First-principles data

Sn2La (No. 141) by r2SCAN meta-GGA -> theoretical bandgap energy 0.00 eV
InCd2KTe4 (No. 121) by HSE06 hybrid DFT -> theoretical bandgap energy 1.44 eV
Nb6PdRh (Pm-3) by DFT-LDA -> theoretical bandgap energy 0.00 eV
TiGe3O8 (C2/m) by HSE06 hybrid DFT -> theoretical bandgap energy 3.60 eV
ordered Hf0.75Ti0.25C (No. 123) by DFT (PBEsol) -> theoretical bandgap energy 0.00 eV
SnHf3O8 (No. 215) by HSE06 hybrid DFT -> theoretical bandgap energy 5.76 eV
SnLi2Rb2O4 (No. 12) by DD-RSH-CAM -> theoretical bandgap energy 6.21 eV
Cu2CdSiSeTe3 (Cm), -1% uniaxial strain along [100] by DFT-LDA -> theoretical bandgap energy 0.23 eV
Ti4CN (No. 119) by HSE06 hybrid DFT -> theoretical bandgap energy 0.00 eV
6H-plumbous iodide (No. 156) by GW (G0W0 from PBEsol) -> theoretical bandgap energy 3.10 eV [lab value: PbI2 (P-3m1): band gap = 2.32 eV (298 K, direct)]
HgAsP (R3m) by DFT (PBEsol) (remark: doubtful: the gap is so narrow that the bands may be crossed or inverted) -> theoretical bandgap energy 0.05 eV
Hg2Cd2MgSe5 (No. 44), lattice fixed to that of MgCd2Hg2S5 by DFT-LDA -> theoretical bandgap energy 0.27 eV
CdZn2S2Se (C222) by DD-PBE0 -> theoretical bandgap energy 1.74 eV
MgZnSe2 (P-4m2) by DFT (PBEsol) -> theoretical bandgap energy 1.75 eV
CuPt4Ta3 (No. 47), lattice fixed to that of Ta3Ru4Cu by HSE06 hybrid DFT -> theoretical bandgap energy 0.00 eV
Ru2O5 (No. 12) by PBEsol+DMFT -> theoretical bandgap energy 0.00 eV